- Na3LiNiSn4O12 in #10: HSE06 computed band gap 2.6 eV
- Y11Ga20VO48 in #5: r2SCANh computed band gap 3.4 eV
- Sc6Hf2C7 in #225: r2SCAN density 5.76 g/cm³, energy above competing phases 106 meV/atom, cohesive energy 6.66 eV/atom, states at Fermi level 0.29 per eV per atom
- BaNi2Pt6HgSi8 in P1, interstitial He: PBEsol (remark: with one Ba atom pushed out of its site) binding energy of one added He atom -0.23 eV, volume that one added He atom takes up 1.6 Å³
- Hf2GaB2Bi in Imm2: PBEsol formation energy -0.6 eV per atom
- AgIn5Hf2(BO3)8 in #2: r2SCAN volume 11 Å³ per atom
- Pr2TeSe2 in #122: r2SCAN+rVV10 formation energy -2.0 eV per atom
- Ta5B2C4 in Immm: r2SCAN formation energy -0.3 eV per atom